Computed values

the gas-phase protolysis SnH2Cl2 + H2 → SnH3Cl + HCl by ωB97X-D3(BJ) → bond length r(Sn–Cl) (reactant 1, reacting bond) 2.31 Å, Mayer bond order in reactant 1 of the Sn–Cl bond involved in the reaction 0.98, Sn partial charge in the first reactant (Hirshfeld scheme) 0.52 e, second-reactant H-H bond length for the bond that reacts 0.76 Å, MBO(H–H) for the reacting bond in the second reactant 1.00
ligand redistribution SnH2Cl2(g) + AlH3(g) → SnH3Cl(g) + AlH2Cl(g) by ωB97X-D3(BJ) → bond length r(Sn–Cl) (reactant 1, reacting bond) 2.31 Å, Mayer bond order in reactant 1 of the Sn–Cl bond involved in the reaction 0.98, Sn partial charge in the first reactant (Hirshfeld scheme) 0.52 e, R_Al–H (reacting bond in reactant 2) 1.59 Å, Mayer bond order of the reacting Al-H bond in the second reactant 0.95, Al Hirshfeld charge (reactant 2) 0.49 e
initial complex of Sn(CH3)2Cl2 with Al(CH3)3 on the gas-phase ligand-exchange pathway to Sn(CH3)3Cl + Al(CH3)2Cl, singlet by ωB97X-D3(BJ) → tin–chlorine distance for the bond that the reaction cleaves 2.38 Å, Mayer bond order of the Sn–Cl bond broken in the reaction 0.76, aluminum–carbon distance for the bond that the reaction cleaves 1.98 Å, Mayer bond order of the Al–C bond broken in the reaction 0.97, r_Sn–C (bond formed during the reaction) 3.36 Å, Mayer bond order of the Sn–C bond formed in the reaction 0.06
ligand redistribution SnCl4(g) + Ga(CH3)3(g) → Sn(CH3)Cl3(g) + Ga(CH3)2Cl(g) by ωB97X-D3(BJ) → bond length r(Sn–Cl) (reactant 1, reacting bond) 2.28 Å, Mayer bond order in reactant 1 of the Sn–Cl bond involved in the reaction 1.04, Sn partial charge in the first reactant (Hirshfeld scheme) 0.56 e, R_Ga–C (reacting bond in reactant 2) 1.97 Å, Mayer bond order of the reacting Ga-C bond in the second reactant 1.03, Ga Hirshfeld charge (reactant 2) 0.52 e